Ba2BiTaO6 (R-3), +3% biaxial strain in the (10-10) plane by CHGNet 0.3.0 (machine-learned potential) → energy relative to the unstrained structure 9.081 meV/atom, average in-plane stress (σxx + σyy)/2 (tensile > 0) 3.640 GPa
In₇P₆As (Imm2), uniaxially strained by -0.5% along [001] by GFN1-xTB (tight binding) → energy relative to the unstrained structure 0.093 meV/atom, uniaxial stress (tension positive) -0.219 GPa
Co₂NiCu₂ (P3m1), uniaxially strained by +0.75% along [0001] by PET-OMat-S (machine-learned potential) → energy relative to the unstrained structure 0.498 meV/atom, uniaxial stress (tension positive) 1.897 GPa
VSSe, nanosheet, -1% equibiaxial in-plane strain by PET-OMat-S (machine-learned potential) → energy relative to the unstrained structure 1.888 meV/atom, mean in-plane stress (σxx + σyy)/2 (negative in compression) -0.998 N/m